DFT results

According to DFT (PBEsol), Co2CuAg3Al4 (space group Amm2) has a ΔHf of 0.17 eV/atom.